Q: What does r²SCAN give for the (010) surface of Sr2FeTaO6 (P21/c) (8.4 Å film) (remark: not the ground state)?
A: The EA is 4.40 eV.

Task: estimate the HSE06 result for a (1 1 0)-oriented Ag2BiSbSe4 surface (Imma) (8.6 Å film).
Answer: EA 4.01 eV

Task: estimate the TASK result for a (0 1 0)-oriented Pb3SSe2 surface (P2_1/m) (4.3 Å film).
Answer: EA 2.24 eV

Task: estimate the r²SCAN result for a (11-20)-oriented LaYAsSb surface (R3m) (6.5 Å film).
Answer: EA 3.58 eV

Q: What does LDA give for a Pb_{Sn} center (next to 4 S and 2 Se) in a sheet of HfSn2S3Se3 (16.7% Pb)?
A: The EA is 5.99 eV.

Q: What does r²SCAN give for the (100) surface of Fr2RbNbTe4 (I-42m) (18.4 Å film) (remark: doubtful: the cells may differ in a second way, such as a distortion that only some of them made, so their differences needn't come from the stated change)?
A: The EA is 3.55 eV.

Q: What does optB88-vdW give for a (1 0 0)-oriented Sr5N2S2 surface (C2/m) (11.3 Å film)?
A: The EA is 2.42 eV.

Q: What does WC give for a (1 0 0)-oriented ordered MgSe0.8Te0.2 surface (I-4m2) (8.6 Å film)?
A: The EA is 3.25 eV.

Q: What does PBEsol give for a (1 1 0)-oriented Pb3SSeTe surface (C2/m) (12.4 Å film)?
A: The EA is 3.80 eV.

Q: What does rMS-RPBEl give for the (100) surface of BaH2TeO2F4 (Pmn21) (8.2 Å film)?
A: The EA is 1.63 eV.

Task: estimate the HSE06 result for the (1 1 0) face of barium copper arsenide (BaCuAs) (I4_1md) (7.8 Å film).
Answer: EA 2.67 eV

Task: estimate the WC result for the (11-20) face of palladium zinc fluoride (PdZnF6) (R-3) (12.5 Å film).
Answer: EA 7.78 eV

Q: What does MS0 give for the (100) surface of AgCuAl2Se4 (I-42m) (5.6 Å film)?
A: The EA is 4.64 eV.

Q: What does LDA+U+SOC give for a (0 0 1)-oriented layered perovskite K2NiF4 surface (6.5 Å film) (remark: not the ground state)?
A: The EA is 1.90 eV.

Task: estimate the r2SCAN+rVV10 result for a (11-20)-oriented hexagonal perovskite CsVCl3 surface (10.8 Å film) (remark: not the ground state).
Answer: EA 2.48 eV

Task: estimate the HISS result for the (0 0 1) face of yttrium scandium nitride (YScN2) (I4_1/amd) (9.3 Å film).
Answer: EA 2.29 eV

Q: What does rVV10 give for a freestanding sheet of CoC4N2H4Cl2 (Cmmm) (1 layer) (remark: doubtful)?
A: The EA is 4.31 eV.

Q: What does HSE06 give for a (110) slab of potassium copper oxide (K2CuO2) (about 11 Å thick (on the ordered crystal's own axes), with Hg for the outermost Cu) (remark: doubtful)?
A: The EA is 2.90 eV.

Q: What does v2-sregTM give for a (1 0 0)-oriented Cs2TeCl4Br2 surface (I4/mmm) (15.1 Å film)?
A: The EA is 3.75 eV.

Q: What does r2SCAN+D3(BJ)-ATM give for the (100) surface of RbKSc2As2O (I4mm) (8.7 Å film)?
A: The EA is 1.58 eV.

Task: estimate the LDA result for the (010) surface of Cd2HgO3 (Imm2) (10.8 Å film).
Answer: EA 5.85 eV

Q: What does r2SCAN+D4 give for the (10-10) surface of wurtzite BP (P63mc) (16.5 Å film)?
A: The EA is 4.42 eV.

Task: estimate the HSE03+SOC result for a (11-20)-oriented Cd2ZnS2Te surface (P3m1) (6.2 Å film).
Answer: EA 3.68 eV

Q: What does HSE03 give for a sheet of Te2As2Se (R-3m) (3 layers)?
A: The EA is 4.06 eV.

Q: What does r2SCAN+rVV10 give for a (11-20)-oriented GaAl3N2P2 surface (P3m1) (8.7 Å film)?
A: The EA is 3.95 eV.

Q: What does HSE06 give for a (0 1 0)-oriented SrAu2SiSe4 surface (I222) (7.7 Å film)?
A: The EA is 3.64 eV.

Task: estimate the r2SCAN+D3(BJ) result for a freestanding sheet of Hf3Zr2S9Te (Cm) (2 layers) (remark: doubtful).
Answer: EA 5.11 eV

Task: estimate the PBEsol result for a (0 1 0)-oriented Ga3NP2 surface (Imm2) (10.9 Å film).
Answer: EA 4.83 eV

Task: estimate the r²SCAN result for a (0 0 1)-oriented KBH4 surface (P4_2/nmc) (6.5 Å film).
Answer: EA 0.43 eV

Task: estimate the PBEsol result for the (11-20) face of indium zinc vanadium fluoride (InZnVF6) (P312) (5.3 Å film).
Answer: EA 3.36 eV

Task: estimate the HISS result for the (1 1 0) face of magnesium zinc telluride (MgZn2Te3) (Cmc2_1) (12.8 Å film).
Answer: EA 3.03 eV

Task: estimate the HSE06 result for the (11-20) face of strontium calcium zinc silicide (SrCaZn2Si2) (P-3m1) (8.4 Å film).
Answer: EA 2.94 eV